Si₇C in R3, No. 146 by PBEsol (remark: doubtful: it includes the strain energy of another functional's geometry) -> energy of mixing from Si and C in the Ia-3 structure 40.02 meV/atom